Q: What does DFT-HSE06 give for an interstitial O2 molecule in amorphous Ga-Zn oxide (Ga:Zn = 1:2) (remark: a learned potential made the glass; not checked against measurements, and a related check on crystals missed)?
A: The standard deviation over sites beside voids of the transition level (0/-2) is 0.12 eV, the standard deviation over sites beside voids of the transition level (0/-1) is 0.23 eV and the standard deviation over sites beside voids of the transition level (-1/-2) is 0.11 eV.